First-principles data

1. Hf₂FeGe₂ in #12: r²SCAN mass density 11.10 g cm⁻³, cohesive energy 5.60 eV/atom, electronic density of states at the Fermi level N(EF) 0.40 per eV per atom
2. Fe₂In₂S₅ in #13: r2SCAN+rVV10 exfoliation energy per unit area 16.9 meV Å⁻², exfoliation energy without dispersion correction 2.86 meV Å⁻²
3. Y2Ag7 in Cmcm: r²SCAN net magnetization 0.00 μB/atom
4. SrNdNi₂Ge₄ in #38: r²SCAN formation energy per atom -0.67 eV/atom
5. Ti5Al2CN2 in R3m, (10-11) surface: r²SCAN surface energy σ 2.12 J/m2
6. Ba₃Ta₂O₈ in #88: HSE formation energy per atom -2.99 eV/atom
7. (110) MgNiSi₂O₆ surface in #15: r2SCAN+U (remark: with the H2O split) adsorption energy of H₂O at a cation site -1.63 eV, H₂O adsorption energy minus NH₃ adsorption energy on a metal/metalloid cation -0.40 eV
8. Ba₂₄Si₇O₃₆(AsO₄) in #119: r2SCAN0 volume 16.6 Å³/atom
9. (311) lambda-manganese(IV) oxide surface: r²SCAN (remark: may be polar) surface energy σ 1.43 J/m2
10. (110) B2 YRh surface in #221: r²SCAN electron work function 3.59 eV
11. (210) FeSi-type TcSi surface: r²SCAN surface energy σ 2.62 J/m2
12. MgCd2ZnTe4 in I-4, no spin: r2SCAN+rVV10 mass density 5.26 g cm⁻³, cohesive energy 2.66 eV/atom
13. (001) Lu₂RuAl₄Ge₂ surface in #139: r²SCAN electron work function 3.24 eV
14. NbIrSi in #62, neutral Nb vacancy, Nb-rich chemical potentials: r²SCAN E_form 3.38 eV
15. Ni2Rh3 in C2/m, (31-1) surface: r²SCAN electron work function 4.94 eV
16. Y₃MgIn₂ in #164: r2SCAN+rVV10 net magnetization 0.00 μB/atom